Computed values

Compound  Case  Method  Remark  Result
unsupported 6-cation-layer HfO2 (010) slab cleaved from the monoclinic P21/c phase  adsorbate density 1 HCl/26 Å² on each face  r2SCAN+rVV10  not checked against measurements; sensitive to the arrangement of H  magnitude of the difference between its faces' vacuum levels 0.00 eV; change in ionisation energy from the bare film (from the bulk band edge, mean of both faces) 0.09 eV
t-Hf0.5Zr0.5O2 (001) slab in vacuum (P42/nmc, 6 cation layers)  Miller indices referred to a 3.6 × 3.6 × 5.2 Å cell, alternating Hf and Zr planes, 1 HCl adsorbed per 26 Å² cell on each surface  PBEsol on r2SCAN+rVV10 geometries  not checked against measurements; the film left that phase as it relaxed, and what it became depends on the search; sensitive to the arrangement of H  magnitude of the difference between its faces' vacuum levels 0.00 eV
t-ZrO2 (001) slab in vacuum (P42/nmc, 4 cation layers)  top and bottom surfaces each with 2 H2O added per 26 Å², Miller indices of the 3.6 × 3.6 × 5.2 Å cell  HSE06 on r2SCAN+rVV10 geometries  not checked against measurements; the film left that phase as it relaxed, and what it became depends on the search; sensitive to the arrangement of H  magnitude of the difference between its faces' vacuum levels 0.01 eV